DFT results

glassy InGaZnO₄, O atom (bonded to 2 In and 1 Ga at 1.80 to 2.13 Å), defect-free, quenched sample 5 by HSE06 on r2SCAN geometries (remark: such values missed their lab check; a learned potential made the glass; the sign means little, as η is near 1) => quadrupole coupling C_Q of ¹⁷O 4.69 MHz